Computed values

GaInN2 (P3m1); PET-OMat-S (machine-learned potential); E_form: -0.17 eV per atom
Ta2KRbO6 (Amm2); GGA-PBE; E_form: -2.72 eV per atom